Task: estimate the PBEsol result for the band of the antisymmetric C-H stretch of CH3 bonded to O (2 modes per cell) at the reacting site before the step OMe* + H* → MeOH (earlier: MeOH dissociates at a bond to H) on pristine Ru(0001) (in-plane cell area of 1.0 nm²).
Answer: mean length of the stretching bonds 1.103 Å

Q: What does rev-vdW-DF2 give for the band of the O-H stretch of OH bonded to Hf (2 modes per cell) at the reacting site before the step Mo(CO)6 → Mo(CO)5* + CO on hydroxylated ($\bar{1}$11) face of monoclinic-phase HfO$_2$ with singly coordinated OH at 2.3 nm⁻² and bridging OH at 2.3 nm⁻² (in-plane cell area of 1.3 nm²)?
A: The mean length of the stretching bonds is 0.972 Å.

Task: estimate the r2SCAN+rVV10 result for the band of the Si-Si stretch of SiH2 bonded to Cl and Si (mixed with the motion of the slab's own bonds; one mode per cell) at the reacting site after the step SiH3Cl(g) → SiH2Cl* + H* (at the two atoms of one dimer (bare Si and bare Si)) on clean Si(001)-(2×1) surface (in-plane cell area of 2.4 nm²) (remark: the product may have lower forms).
Answer: mean length of the stretching bonds 2.333 Å, Cartesian force constant between the bond's two atoms (along the bond) 9.3 eV/Å² and share of the named motion in the band 54 %

Q: What does rev-vdW-DF2 give for the band of the N-H stretch of hydrogen-bonded NH2 bonded to Si (one mode per cell) at the reacting site after the step N-H* + Hf(NEtMe)4 → N-Hf(NEtMe)3* + HNEtMe on β-Si3N4(0001) with 6.0 NH2 and 6.0 NH per nm² (1.5 nm² cell) (remark: the product may have lower forms)?
A: The mean length of the stretching bonds is 1.030 Å.

Task: estimate the r2SCAN+rVV10 result for the band of the symmetric C-H stretch of CH3 bonded to N (the lower in wavenumber of 2 such; 2 modes per cell) at the reacting site after the step Hf(NEtMe)4 → Hf(NEtMe)3* + NEtMe* on bare α-quartz SiO2(0001), closed by siloxane bridges (in-plane cell area of 1.4 nm²) (remark: the product may have lower forms).
Answer: mean length of the stretching bonds 1.101 Å and Cartesian force constant between the bond's two atoms (along the bond) 27.4 eV/Å²

Task: estimate the rev-vdW-DF2 result for the band of the antisymmetric As-H stretch of AsH2 bonded to Ge (one mode per cell) at the reacting site after the step AsH3(g) + H* → AsH2* + H2(g) (at a surface Ge atom) on Ge(111)–H surface (in-plane cell area of 1.2 nm²) (remark: the product may have lower forms).
Answer: mean length of the stretching bonds 1.538 Å

Task: estimate the rev-vdW-DF2 result for the band of the C-H stretch of CH3 bonded to N (the 2nd highest in wavenumber of 3 such; 2 modes per cell) at the reacting site after the step N-H* + Hf(NEtMe)4 → N-Hf(NEtMe)3* + HNEtMe on NH$_2$/H-terminated AlN(10$\bar{1}$0) (one NH$_2$ on each surface Al, one H on each surface N) (in-plane cell area of 0.9 nm²) (remark: the product may have lower forms).
Answer: mean length of the stretching bonds 1.110 Å

Q: What does r2SCAN+rVV10 give for the band of the O-H stretch of OH bonded to Al (3 modes per cell) on amorphous Al$_2$O$_3$ with a surface OH density of 7.2 nm⁻² (in-plane cell area of 1.1 nm²) (remark: one small patch, and a learned potential made the glass)?
A: The mean length of the stretching bonds is 0.957 Å and the Cartesian force constant between the bond's two atoms (along the bond) is 51.6 eV/Å².

Task: estimate the r2SCAN+rVV10 result for the band of the Si-H stretch of SiH3 bonded to Si (one mode per cell) at the reacting site after the step SiH4(g) → SiH3* + H* (at the two atoms of one dimer (bare Si and bare Si)) on clean Si0.75Ge0.25(001)-2×1 (2.4 nm² cell) (remark: the product may have lower forms).
Answer: mean length of the stretching bonds 1.485 Å and Cartesian force constant between the bond's two atoms (along the bond) 16.6 eV/Å²

Q: What does r2SCAN+rVV10 give for the band of the Si-H stretch of SiH bonded to two C and Si (one mode per cell) at the reacting site after the step C2H2(g) → C2H2* (at the two atoms of one dimer (bare Si and bare Si)) on otherwise H-covered 3C-SiC(001)-2×1 (in-plane cell area of 1.5 nm²) (remark: the product may have lower forms)?
A: The mean length of the stretching bonds is 1.492 Å and the Cartesian force constant between the bond's two atoms (along the bond) is 15.7 eV/Å².

Q: What does r2SCAN+rVV10 give for the band of the Mo-Cl stretch of Cl bonded to Mo (mixed with the skeletal bend at Mo bonded to C, Cl and two O; one mode per cell) at the reacting site after the step C-H* + MoO2Cl2 → C-MoO2Cl* + HCl on diamond (111) face with all top-layer carbon atoms singly terminated by hydrogen (in-plane cell area of 0.9 nm²) (remark: the product may have lower forms)?
A: The mean length of the stretching bonds is 2.286 Å, the Cartesian force constant between the bond's two atoms (along the bond) is 14.2 eV/Å² and the share of the named motion in the band is 70 %.